Simulation summary

At the PBE level, Cu2GaBS4 in I-4 shows an electron effective mass m* of 0.23 m₀.
According to PBE, SnSi3O8 in Immm has an electron effective mass m* of 0.35 m₀.
According to PBEsol, cubic Rb₄ZrSe₄ in P4̄3m, cubic (+2% biaxial strain parallel to (110)) has an electron effective mass m* of 0.44 m₀.
According to WC, tetragonal perovskite KNbO₃ (-1.5% [110] uniaxial strain) has an electron effective mass m* of 0.38 m₀.